DFT results

According to DFT (r2SCAN), GaPd8Te2 (Immm) has a real dielectric function ε_1(633 nm) of -4.3 and an Im(ε) at 633 nm of 22.